Q: What does r²SCAN give for the (100) surface of SrAu2Ga2 [P4/nmm]?
A: The work function is 3.82 eV.

Task: estimate the r²SCAN result for the (11-21) surface of Fe3C [P6322].
Answer: work function 4.83 eV

Task: estimate the r²SCAN result for a V₅C₂(111) slab [C2/m, #12].
Answer: work function 3.91 eV

Task: estimate the r²SCAN result for an IrSmSb(101) slab [Pnma, #62].
Answer: work function 3.12 eV

Q: What does r²SCAN give for a Cu₄La₃As₄O₂(107) slab [I4/mmm, #139]?
A: The work function is 4.00 eV.

Task: estimate the r²SCAN result for an InLaO(100) slab [P4/nmm, #129].
Answer: work function 2.35 eV

Task: estimate the r²SCAN result for a Ga₂Ti₆C(101̄0) slab [P3̄m1, #164].
Answer: work function 4.21 eV

Q: What does r²SCAN give for a RhRe₃(101̄0) slab [P6₃/mmc, #194]?
A: The work function is 4.76 eV.

Q: What does GGA-PBEsol give for a Ga₅Ni₂Y(100) slab [Immm, #71] (no spin)?
A: The work function is 4.41 eV.

Q: What does r²SCAN give for a PbSc₂P(101̄4) slab [R3̄m, #166]?
A: The work function is 3.73 eV.

Q: What does r²SCAN give for the (100) surface of Nb2C [Pnma]?
A: The work function is 3.35 eV.

Task: estimate the r²SCAN result for a Nb₂TiC₂(131) slab [C2/c, #15].
Answer: work function 3.93 eV